DFT results

Crystal, Case, Method, Remark, T_min of the ALD window (scan range 50–400 °C) [°C]
"AB-type thermal ALD of Ru on Ru(0001) (A = Ru(1,3-butadiene)(PhEt), B = N2O)", "doses: 10 Pa for 2 s then 100 Pa for 10 s, with 5 s purges, PhEt: ethylbenzene", a mean-field microkinetic model on r2SCAN+rVV10//rev-vdW-DF2 (worse than guessing on published processes), "this model missed its lab check; the precursor already loosens a ligand as it lands; the model has no sink for the precursor's carbon, so any that stays limits growth", 350